A Bi dopant on a Sb site in cubic PtSbSe [P2$_1$3, cubic] (1-in-16 replacement) was studied in GGA-PBEsol, where its density of states within about 0.4 eV of the Fermi level equals 0.408 states/eV per atom.
tetragonal Sn$_4$Rh$_3$InSr$_2$ [P$\bar{4}$m2, tetragonal] was studied in OFR2, where its density of states within about 0.4 eV of the Fermi level equals 0.606 states/eV per atom.
A neutral missing Cr atom in tetragonal CrMo$_2$TaN$_2$ [P4mm, tetragonal] (24-atom host supercell) was studied in OFR2, where its density of states within about 0.4 eV of the Fermi level equals 0.463 states/eV per atom, its spin polarisation near the Fermi level equals -8.19 %, its net spin moment of the cell equals 5.823 μB and its largest spin moment on one atom equals 2.337 μB.
Within SOGGA, a Pb dopant on an In site (12-fold site) in monoclinic In$_2$PdSc [C2/m, monoclinic] (1-in-16 replacement) is found to have a density of states within about 0.4 eV of the Fermi level of 0.576 states/eV per atom.
Within r2SCAN meta-GGA, half-Heusler BiNiZr is found to have a density of states within about 0.4 eV of the Fermi level of 0.618 states/eV per atom.
Within GAM, a Fe dopant on a Cr site in cubic AlCr$_6$P [Pm$\bar{3}$, cubic] (1-in-24 replacement) is found to have a density of states within about 0.4 eV of the Fermi level of 0.773 states/eV per atom.
A neutral Sn vacancy in YRh3Sn2 [P6mm] (36-atom cell) was studied in HSE06 hybrid DFT, where its density of states within about 0.4 eV of the Fermi level equals 0.324 states/eV per atom.
Neutral interstitial H in cubic Ir$_4$YCa [F$\bar{4}$3m, cubic] (24-atom host supercell) was studied in HSE06 hybrid DFT, where its density of states within about 0.4 eV of the Fermi level equals 0.553 states/eV per atom.
monoclinic Ta$_4$Se$_7$S [Pm, monoclinic] was studied in rev-vdW-DF2 (remark: doubtful: the cells may differ in a second way, such as a distortion that only some of them made, so their differences needn't come from the stated change), where its density of states within about 0.4 eV of the Fermi level equals 0.553 states/eV per atom and its energy of mixing from TaSe2 and TaS2 in the R3m structure equals 2.263 meV/atom.
Within GGA-PBEsol, a Ge dopant on a C site (site 5 of 8) in monoclinic TaSiC$_2$ [Cm, monoclinic] (1-in-24 replacement) (remark: doubtful: it relaxed to a cell whose proportions differ from the given one's by over 8%) is found to have a density of states within about 0.4 eV of the Fermi level of 0.362 states/eV per atom.
Within r2SCAN meta-GGA, the neutral Hf self-interstitial in tetragonal Zr$_{12}$HfMg$_3$ [P4/mmm, tetragonal] (32-atom host supercell) is found to have a density of states within about 0.4 eV of the Fermi level of 1.085 states/eV per atom.
A neutral Ag vacancy (5-fold site) in Sr2Ag3AlSn4 [P-4m2] (30-atom cell) was studied in r2SCAN meta-GGA, where its density of states within about 0.4 eV of the Fermi level equals 0.297 states/eV per atom.